Calculated properties

Calculations on La<sub>4</sub>Sc<sub>3</sub>InO<sub>12</sub> (P-1, No. 2) (on the lattice of La4InGa3O12) with DFT-PBEsol yield a computed band gap of 4.11 eV.